Simulation summary

| Formula | Functional | Remark | Q along [1-100] (formation + migration) [eV] | Q along [11-2-3] (formation + migration) [eV] | Minimum activation energy over directions, referenced to bulk diffusion [eV] | Activation enthalpy of s·δ·Dgb relative to volume diffusion, lowest-energy direction [eV] |
|---|---|---|---|---|---|---|
| F diffusion along the (11-22)[1-100] symmetric tilt grain boundary in hcp Ru | RPBE | the same calculation in r2SCAN missed its lab check | 2.45 | 1.75 | -0.20 | -1.12 |